Crystal & System & Method & Remark & Charge state stable throughout the bandgap of 4H-SiC [e] \\
\hline
a Si dangling bond (backed by three C) with added SH near the interface of SiO2 on the polar faces of 4H-SiC (model 3) & 0.7 Å into the 4H-SiC from interface 1, the Si face, (0001), of 4H-SiC against SiO2 & r2SCAN & one site in one model; shallow levels aren't counted; a lower structure may be missing; its depth differs with its charge & 0.00 \\